Computed values

| formula | system | theory | remark | Bader charge of Ru (ground state) [e] | Bader charge of Ru (with the core hole, counting its charge) [e] |
|---|---|---|---|---|---|
| bare Ru(0001) | surface Ru atom (bonded to 9 Ru, and to 2 C of the adsorbate; 0.1 Å above the adsorbate-free surface's top heavy atom) beside the adsorbed product of the step Cu(acac)2 → Cu(acac)* + acac*, coverage 0.99 per nm² | r²SCAN on r²SCAN+rVV10 geometries | the product may have lower forms | 0.05 | -0.23 |
| bare RuAl(110) | surface Ru atom (bonded to H, 6 Al and 4 Ru, and to Al of the adsorbate; 0.1 Å above the adsorbate-free surface's top heavy atom) beside intact adsorbed AlHMe2, coverage 1.00 per nm² | r²SCAN on r²SCAN+rVV10 geometries | partly dissociated, with a bond stretched by over 18%; at best metastable, as a reacted form is lower | -1.96 | -1.80 |